r²SCAN gives a Ga atom (neighbours O at 1.83, 1.85, 1.86, 1.93 and 2.31 Å; nearest metal Ga at 2.94 Å; 1.93 Å from the defect) at an O vacancy (charge +2; the missing O was bonded to 3 Ga; nearest metals Ga at 1.9 Å, Ga at 2.2 Å, Ga at 2.9 Å, Ga at 3.0 Å and Ga at 3.2 Å) in amorphous Ga2O3 (remark: not checked against measurements; a learned potential made the glass; includes a lasting rearrangement of the glass; without the cell's charged background, about 0.2 eV higher per unit of positive charge; with the core hole its sign may differ) an initial-state chemical shift of the Ga 1s binding energy from its mean in the defect-free film of 0.49 eV and an initial-state Ga 1s core-level shift (CLS) from the same atom's binding energy in the pristine structure of 0.65 eV.